methylated amorphous SiO2 (a model of SiOCH), with 2.8 Si-CH3 and 1.4 OH per nm², reaction O-H* + MoO2Cl2 → O-MoO2Cl* + HCl at a full inhibitor layer of acetic acid (bound by AcOH + OH* → C2H3O2* + H2O; 0.7 per nm²), 1.45 nm² cell by rev-vdW-DF2//r²SCAN+rVV10 (remark: not checked against measurements; one patch of a glass that a learned potential made; the slab may have a lower form) -> apparent barrier (transition state vs. separated reactants) 0.73 eV, activation barrier relative to the adsorbed state 1.16 eV, reaction energy from the separated reactants to the adsorbed products 0.16 eV, energy of the separated products relative to the separated reactants 0.42 eV
the reaction CHCHCHC(CH)CHC* → CCHCHC(CH)CHC* + H* on Ru(0001) by harmonic transition-state theory on r²SCAN+rVV10//rev-vdW-DF2 (remark: the same calculation in rev-vdW-DF2 missed its lab check on barriers) -> log10 kf(200 °C) in s⁻¹ 11.5, log10 kf(300 °C) in s⁻¹ 11.8, log10 kf(400 °C) in s⁻¹ 12.1, log10 of the reverse rate constant in s⁻¹ at 300 °C, per site at unit coverages 7.8
Si(110) surface with all other surface sites capped by H, reaction I* + H* → HI(g) (recombinative desorption) at two bonded surface atoms (Ge-I and Ge-H), lateral cell area of 1.25 nm² by HSE06-D3(BJ)//r²SCAN+rVV10 (remark: not checked against measurements) -> ΔE to the non-interacting products (reaction energy) 2.56 eV, surface reaction energy excluding product desorption 2.01 eV, energy of desorption of the gaseous product 0.55 eV
N occupying the oxygen site in underdense a-InGaZnO₄ (ρ = 4.75 g cm⁻³), O site whose first coordination shell was Ga, Ga, In and Zn at 1.84, 2.02, 2.25 and 2.35 Å, respectively by HSE06 (relaxed in HSE06) (remark: a learned potential made the glass; not checked against measurements, and a related check on crystals missed; one site in one model) -> effective electron correlation energy (U) -0.13 eV